Simulation summary

LaAg3Sb2 (P-3m1), (10-10) surface, 12.0 Å film by DFT-r2SCAN -> mean NN distance 2.834 Å, slab thickness between the outermost nuclei 10.97 Å, shortest interatomic distance 2.651 Å
trigonal Ga6RuSr2 (No. 147), substitutional zinc impurity at the gallium site, 1 out of 18 by DFT-PBEsol -> ΔE_sub 0.4 eV
NiSn (P6/mmm), (10-10) surface, 10.6 Å film by DFT-r2SCAN -> mean NN distance 2.546 Å, slab thickness between the outermost nuclei 9.124 Å, shortest interatomic distance 2.451 Å
tetragonal PdCo2Fe3 (No. 123), (101)-oriented surface, 10.4-Å-thick slab by optB88-vdW -> work function φ 4.2 eV
monoclinic TaSrBa2O6 (No. 12), (010)-oriented surface, 6.0-Å-thick slab by DFT-HSE06 -> near-Fermi-level density of states (DOS, window half-width ≈ 0.2 eV) 0.681 states/eV per atom
orthorhombic FeNa2Se2 (No. 72), substitutional gallium impurity at the iron site, 1 out of 6 by DFT-HSE06 (remark: not the ground state) -> a 6.701 Å, lattice parameter b 11.82 Å, c 6.045 Å, avg. dopant–NN distance (4 neighbors) 2.411 Å, change in average atomic volume 2.721 %
CaNi4B (P6/mmm), Ga substituting for B, 1 in 6 by MS-PBEl -> near-Fermi-level density of states (DOS, window half-width ≈ 0.4 eV) 0.877 states/eV per atom
monoclinic Mo5Se8Te2 (No. 8), nanosheet, layer count 1 by rVV10 -> ionization energy 5.3 eV
tetragonal Ir3HfSc2 (No. 123) by PET-OMAD-S (machine-learned potential) -> incompressibility 171 GPa
monoclinic LaInSe3 (No. 11) by DFT-HSE06 -> avg. distance from In to its 6 NNs 2.996 Å
hexagonal Fe7B3 (No. 186), substitutional sulfur impurity at the boron site, 1 out of 12 by DFT-PBEsol -> a 7.012 Å, c 4.314 Å, avg. dopant–NN distance (6 neighbors) 2.113 Å, change in average atomic volume 1.866 %
KSbO3-type potassium bismuthate, neutral vacancy on the potassium sublattice (3-fold site), simulation box of 60 atoms by HISS (remark: doubtful: the k-mesh, or the interpolation on it, may be too coarse) -> calculated largest gap near E_F 2.440 eV; vs measured: undoped KBiO3 (phase not stated): band gap = 2.04 eV
Cs3AuGe4 (Pmmn), (100) surface, 10.7 Å film by DFT-r2SCAN -> calculated lowest direct band-gap energy E_dir 0.430 eV
Hf3Zr5C2N2 (C2) by MACE-MPA-0 (machine-learned potential) -> polycrystalline shear wave velocity 2.983 km s⁻¹, Debye temperature (elastic) 389.2 K
tetragonal Sn2V (No. 140), (101)-oriented surface, 6.2-Å-thick slab by DFT-PBEsol -> net spin moment 0.1 Bohr magnetons per atom
rhombohedral Pt3IrSc2 (No. 166) by DFT-HSE06 -> Debye temperature (elastic) 309.7 K